- Nb2WMoSe8 (P-6m2, hexagonal), F_i^0 defect, 36 atoms per supercell, pure elements as reference: rev-vdW-DF2 (remark: doubtful: it includes the strain energy of another functional's geometry) E_f -0.90 eV
- InAlNSb (P3m1, trigonal), V_N^0 defect (next to 1 Al), 32 atoms per supercell, pure elements as reference: GGA-PBEsol E_f 0.90 eV
- Pt5NiCu6 (Immm, orthorhombic), V_Cu^0 defect (next to 4 Cu, 1 Ni and 7 Pt), 36 atoms per supercell, pure elements as reference: r²SCAN E_f 1.22 eV
- La3P2S (P-3m1), neutral La vacancy (next to 3 P and 3 S), 54-atom cell, from the pure elements: HSE (remark: doubtful: it includes the strain energy of another functional's geometry) E_f 4.34 eV
- NpAl2 (Fd-3m, cubic), V_Np^0 defect, Np-rich environment, 24 atoms per supercell: DFT-LDA E_f 1.04 eV
- magnesium sulfide (MgS) (Pmmn, orthorhombic), V_S^0 defect (site 1 of 2), S-rich environment, 72 atoms per supercell: GGA-PBEsol E_f 4.16 eV
- AgHgF6 (P-1, triclinic), F_i^0 defect, 32 atoms per supercell, pure elements as reference: r2SCAN+SOC (remark: doubtful: it includes the strain energy of another functional's geometry) E_f 0.43 eV
- Ga3Al5P5As3 (Cm, monoclinic), V_P^0 defect (site 1 of 5), 32 atoms per supercell, pure elements as reference: PBEsol+D3(BJ) (remark: doubtful: it includes the strain energy of another functional's geometry) E_f 3.45 eV
- Pt3PdSe8, neutral Pt-on-Pd antisite in a sheet, 48-atom cell, from the pure elements: MS1 (remark: doubtful: it includes the strain energy of another functional's geometry) E_f -0.32 eV
- Rh4Zn2SnSi (P4/mmm), neutral Rh vacancy, 32-atom cell, from the pure elements: HSE (remark: doubtful: it includes the strain energy of another functional's geometry) E_f 1.67 eV
- Ba2Cd2Sb3 (C2/m, monoclinic), V_Ba^0 defect (6-fold site), 28 atoms per supercell, pure elements as reference: GGA-PBEsol (remark: doubtful: it relaxed to a cell whose proportions differ from the given one's by over 8%) E_f 3.75 eV
- Zr4CuGa (I422, tetragonal), Ga_Zr^0 defect, 24 atoms per supercell, pure elements as reference: r2SCAN+SOC (remark: doubtful: it includes the strain energy of another functional's geometry) E_f 0.24 eV
- ZnN2O6 (Pa-3, cubic), V_Zn^0 defect, 36 atoms per supercell, pure elements as reference: PBEsol+D3(BJ) (remark: doubtful: it includes the strain energy of another functional's geometry) E_f 5.21 eV
- Ta2MoCo9 (P-3m1, trigonal), V_Co^0 defect (next to 8 Co, 1 Mo and 3 Ta), 36 atoms per supercell, pure elements as reference: GGA-PBEsol E_f 2.19 eV
- TiMoN2 (P63/mmc), neutral Ti-on-Mo antisite, 32-atom cell, from the pure elements: r²SCAN E_f -2.65 eV
- Co2NiCuAl4 (Amm2, orthorhombic), V_Al^0 defect (site 2 of 2), 32 atoms per supercell, pure elements as reference: MACE-MPA-0 (machine-learned potential) E_f 2.40 eV